DFT results

the reaction AlH(acac)* → Al(acac)* + H* on Al/Ru-terminated RuAl(110), acac: acetylacetonate | RPBE//rev-vdW-DF2 (remark: the top lies below the separated reactants or products) | activation energy (Ea) relative to the adsorbed reactant state 0.08 eV
the reaction CH3CH2OH* → CH3CH2O* + H* on Ru(0001) precovered with 1.3 dmpd per nm², 1.59 nm² cell, dmpd: 2,4-dimethylpentadienyl | optB88-vdW//rev-vdW-DF2 (remark: the same calculation in rev-vdW-DF2 missed its lab check on clean surfaces' barriers) | activation energy (Ea) relative to the adsorbed reactant state 0.64 eV | reverse barrier referenced to the products adsorbed separately 1.27 eV
dissociation of adsorbed C6H6 into adsorbed cyclo[CCHCHCHCHCH] and adsorbed H on Ir(100) | r²SCAN+rVV10//rev-vdW-DF2 (remark: the same calculation in rev-vdW-DF2 missed its lab check) | activation energy (Ea) relative to the adsorbed reactant state 1.35 eV | transition-state level on the energy profile, with the gas-phase reactant as zero -2.22 eV
step Rh(C8H12)* → Rh(cyclo-CH2CH2CHCHCH2CHCHCH)* + H* on Rh(100), cod: 1,5-cyclooctadiene | r²SCAN+rVV10//rev-vdW-DF2 (remark: the same calculation in rev-vdW-DF2 missed its lab check) | activation energy (Ea) relative to the adsorbed reactant state 0.73 eV